Simulation summary

According to r2SCAN, Ag5CsS3 (Pmma, No. 51) has a magnetization M of 0.0 Bohr magnetons per atom.